Calculated properties

| Compound | Space group | System | Theory | Specific surface energy [J/m2] |
|---|---|---|---|---|
| (100) Si2CGe surface | P-4m2 | film thickness 15.6 Å | DFT-PBEsol | 0.49 |